When the reaction Ir(MeCp)(chd)* + O* → Ir(MeCp)* + cyclo[CH(O)CHCH2CH2CHCH]* on Ir(211) (chd: 1,3-cyclohexadiene) is calculated with harmonic transition-state theory on rev-vdW-DF2 (remark: this method missed its lab check on barriers; an adsorbate's ring lies on the surface, and has nearly left its metal; a much lower path may exist; only an estimate, as no saddle converged), the log10 of the forward rate constant in site⁻¹ s⁻¹ at 200 °C and unit coverages is -17.5, the log10 of the forward rate constant in site⁻¹ s⁻¹ at 300 °C and unit coverages is -12.1 and the log10 of the forward rate constant in site⁻¹ s⁻¹ at 400 °C and unit coverages is -8.3. We ran harmonic transition-state theory on rev-vdW-DF2 on the reaction Rh(hfac)(CO)2* → Rh(hfac)(CO)* + CO* on Rh(211) precovered with 5.6 Al per nm² (1.78 nm² cell, hfac: hexafluoroacetylacetonate) (remark: this method missed its lab check on clean surfaces' barriers; it may split as it lands; may be too fast, as any rise to the separated fragments isn't counted) and found that its log10 k_fwd (s⁻¹) at 200 °C is 10.2, its log10 k_fwd (s⁻¹) at 300 °C is 10.7 and its log10 k_fwd (s⁻¹) at 400 °C is 11.0. When the reaction Ru(EtCp)(dmpd)* + O* → Ru(CH3C(CH2)CHC(CH2)CH2)(EtCp)* + OH* on Ru(10-15) (dmpd: 2,4-dimethylpentadienyl) is calculated with harmonic transition-state theory on optB88-vdW//rev-vdW-DF2 (remark: the same calculation in rev-vdW-DF2 missed its lab check on barriers; the barrier may be far too high, as the path may not begin at the reactant's lowest pose), the log10 of the forward rate constant in site⁻¹ s⁻¹ at 200 °C and unit coverages is -7.5, the log10 of the forward rate constant in site⁻¹ s⁻¹ at 300 °C and unit coverages is -4.2 and the log10 of the forward rate constant in site⁻¹ s⁻¹ at 400 °C and unit coverages is -1.8. When the surface reaction Al(CH2CHCH2)(C2H5)_ads → Al(CH2CHCH2)_ads + C2H5_ads on Ni2Al3(10-11), Al termination is calculated with harmonic transition-state theory on RPBE//rev-vdW-DF2 (remark: the saddle has no imaginary mode on a rigid slab; the barrier may be too low, as DFT didn't follow the whole path), the log10 k_fwd (s⁻¹) at 200 °C is 5.7, the log10 k_fwd (s⁻¹) at 300 °C is 7.2, the log10 k_fwd (s⁻¹) at 400 °C is 8.2 and the log10 of the site-normalized backward rate constant in s⁻¹ at unit coverages, 300 °C is 5.3. When the reaction CoCp(CO)2* → CoCp(CO)* + CO* on Si-terminated CoSi2(111) precovered with 6.1 Co per nm² (surface cell area 1.49 nm²) is calculated with harmonic transition-state theory on optB88-vdW//rev-vdW-DF2 (remark: the same calculation in rev-vdW-DF2 missed its lab check on clean surfaces' barriers; an adsorbed state may be short-lived; it may split as it lands; may be too fast, as any rise to the separated fragments isn't counted), the log10 k_fwd (s⁻¹) at 200 °C is 11.1, the log10 k_fwd (s⁻¹) at 300 °C is 11.5 and the log10 k_fwd (s⁻¹) at 400 °C is 11.7. We ran harmonic transition-state theory on r²SCAN+rVV10//rev-vdW-DF2 on PH3* dissociation to PH2* + H* on the RuAl(110) surface exposing both Al and Ru (remark: the same calculation in rev-vdW-DF2 missed its lab check on barriers; the saddle is mainly another motion than the bond's breaking; the slab's lower magnetic state isn't used) and found that its log10 k_fwd (s⁻¹) at 200 °C is 11.5, its log10 k_fwd (s⁻¹) at 300 °C is 11.5, its log10 k_fwd (s⁻¹) at 400 °C is 11.6, its log10 of the site-normalized backward rate constant in s⁻¹ at unit coverages, 300 °C is 1.5 and its log10 of the reactive sticking probability at 300 °C is 0.0. When the reaction NiCp(NO)* → Ni(NO)* + (Cp)* on Al/Ni-terminated NiAl(110) precovered with 10.7 H per nm² (surface cell area 0.94 nm²) is calculated with harmonic transition-state theory on RPBE//rev-vdW-DF2 (remark: the layer rearranges into a higher form than its reference, and a lower one may exist; the barrier may be too high, as the path starts above the reactants' lowest state; the saddle has no imaginary mode on a rigid slab; may be too fast, as any rise to the separated fragments isn't counted), the log10 k_fwd (s⁻¹) at 200 °C is -23.5, the log10 k_fwd (s⁻¹) at 300 °C is -17.1 and the log10 k_fwd (s⁻¹) at 400 °C is -12.6. We ran harmonic transition-state theory on optB88-vdW//rev-vdW-DF2 on the reaction Ti(N(CH3)2)4* → Ti(N(CH3)2)3* + N(CH3)2* on Si/Ti-terminated C54-TiSi2(131) (axes a < b < c) (remark: the same calculation in rev-vdW-DF2 missed its lab check on barriers; no saddle, as the path falls straight to the products) and found that its log10 k_fwd (s⁻¹) at 200 °C is 13.0, its log10 k_fwd (s⁻¹) at 300 °C is 13.1, its log10 k_fwd (s⁻¹) at 400 °C is 13.1, its log10 of the site-normalized backward rate constant in s⁻¹ at unit coverages, 300 °C is -4.5 and its log10 of the reactive sticking probability at 300 °C is 0.0. When the surface reaction AlH(CH3)2I* + Cu* → AlH(CH3)I* + Cu(CH3)* on θ-CuAl2(101) with a mixed Al/Cu surface termination is calculated with harmonic transition-state theory on optB88-vdW//rev-vdW-DF2 (remark: the same calculation in rev-vdW-DF2 missed its lab check on barriers; a bond is so stretched that an adsorbate may be little more than its pieces; the barrier may be far too high, as the path may not begin at the reactant's lowest pose; only an estimate, as no saddle converged; further bonds break past the saddle), the log10 of the forward rate constant in site⁻¹ s⁻¹ at 200 °C and unit coverages is 0.9, the log10 of the forward rate constant in site⁻¹ s⁻¹ at 300 °C and unit coverages is 2.8 and the log10 of the forward rate constant in site⁻¹ s⁻¹ at 400 °C and unit coverages is 4.2. When dissociation of OH* into H* and O* on the Al-terminated ZrAl3(110) surface of the D0₂₃ phase is calculated with harmonic transition-state theory on rev-vdW-DF2 (remark: this method missed its lab check on barriers), the log10 k_fwd (s⁻¹) at 200 °C is 4.7, the log10 k_fwd (s⁻¹) at 300 °C is 6.2, the log10 k_fwd (s⁻¹) at 400 °C is 7.2 and the log10 of the site-normalized backward rate constant in s⁻¹ at unit coverages, 300 °C is 1.2. We ran harmonic transition-state theory on optB88-vdW//rev-vdW-DF2 on CH3CH2OH* → CH3CH2O* + H* on Mo(110), 1.1 C6H5CH3 per nm² precoverage (surface cell area 1.75 nm²) (remark: the same calculation in rev-vdW-DF2 missed its lab check on clean surfaces' barriers) and found that its log10 k_fwd (s⁻¹) at 200 °C is 11.9, its log10 k_fwd (s⁻¹) at 300 °C is 12.1, its log10 k_fwd (s⁻¹) at 400 °C is 12.2 and its log10 of the site-normalized backward rate constant in s⁻¹ at unit coverages, 300 °C is -2.6. When the reaction Co(Me-amd)2* → Co(CH3NC(CH3)NCH2)(Me-amd)* + H* on Co/Si-terminated CoSi(100) precovered with 6.4 Cl per nm² (1.56 nm² cell, Me-amd: N,N'-dimethylacetamidinate) is calculated with harmonic transition-state theory on optB88-vdW//rev-vdW-DF2 (remark: the same calculation in rev-vdW-DF2 missed its lab check on clean surfaces' barriers; the barrier may be far too high, as the path may not begin at the reactant's lowest pose; the surface itself rearranges; the layer rearranges into a higher form than its reference, and a lower one may exist; the barrier may be too low, as DFT didn't follow the whole path; may be too fast, as any rise to the separated fragments isn't counted), the log10 k_fwd (s⁻¹) at 200 °C is 3.9, the log10 k_fwd (s⁻¹) at 300 °C is 5.5, the log10 k_fwd (s⁻¹) at 400 °C is 6.7 and the log10 of the reactive sticking probability at 300 °C, assuming no blocking by the layer is 0.0. When the SiH3SiH2SiH2* → SiH2SiH2* + SiH3* step on the Ni/Si-terminated NiSi(010) slab (bulk axes ordered b < a < c) is calculated with harmonic transition-state theory on r²SCAN+rVV10//rev-vdW-DF2 (remark: the same calculation in rev-vdW-DF2 missed its lab check on barriers; an adsorbate has partly split), the log10 k_fwd (s⁻¹) at 200 °C is 7.4, the log10 k_fwd (s⁻¹) at 300 °C is 8.4 and the log10 k_fwd (s⁻¹) at 400 °C is 9.0. When the reaction Sc(Me-amd)Cp2* → ScCp2* + Me-amd* on Al/Sc-terminated Al3Sc(111) precovered with 2.0 Me-amd per nm² (2.03 nm² cell, Me-amd: N,N'-dimethylacetamidinate) is calculated with harmonic transition-state theory on RPBE//rev-vdW-DF2 (remark: may be too fast, as any rise to the separated fragments isn't counted; the reactant is unbound in this method, so this means little), the log10 k_fwd (s⁻¹) at 200 °C is -33.6, the log10 k_fwd (s⁻¹) at 300 °C is -26.1 and the log10 k_fwd (s⁻¹) at 400 °C is -20.9. When the dissociation of adsorbed SiH3CH3 into adsorbed SiH2CH3 and adsorbed H on the Si-terminated (011) surface of MnP-type RhSi (b < a < c setting) precovered with 20.2 Rh per nm² (surface cell area 1.58 nm²) is calculated with harmonic transition-state theory on RPBE//rev-vdW-DF2 (remark: it may split as it lands; the saddle has no imaginary mode on a rigid slab; the saddle is mainly another motion than the bond's breaking; further bonds break past the saddle), the log10 k_fwd (s⁻¹) at 200 °C is 11.9, the log10 k_fwd (s⁻¹) at 300 °C is 12.0 and the log10 k_fwd (s⁻¹) at 400 °C is 12.1. When the step in which adsorbed Co(CH2CHCH2)(CO)3 and adsorbed O react to give adsorbed Co(CH2CHCH2)(CO)2 and adsorbed CO2 on Co(0001) is calculated with harmonic transition-state theory on optB88-vdW//rev-vdW-DF2 (remark: the same calculation in rev-vdW-DF2 missed its lab check on barriers; a ligand is bound by another atom than usual; the saddle is only one stage's, and another may be higher; DFT didn't follow the whole path), the log10 of the forward rate constant in site⁻¹ s⁻¹ at 200 °C and unit coverages is -2.7, the log10 of the forward rate constant in site⁻¹ s⁻¹ at 300 °C and unit coverages is 0.0 and the log10 of the forward rate constant in site⁻¹ s⁻¹ at 400 °C and unit coverages is 1.9. When the reaction Hf(NH2)CpCl* → HfCp(NH)Cl* + H* on Hf/N-terminated HfN(100) is calculated with harmonic transition-state theory on optB88-vdW//rev-vdW-DF2 (remark: the same calculation in rev-vdW-DF2 missed its lab check on barriers; the barrier may be too low, as DFT didn't follow the whole path), the log10 k_fwd (s⁻¹) at 200 °C is 4.0, the log10 k_fwd (s⁻¹) at 300 °C is 5.6, the log10 k_fwd (s⁻¹) at 400 °C is 6.7 and the log10 of the site-normalized backward rate constant in s⁻¹ at unit coverages, 300 °C is 0.0.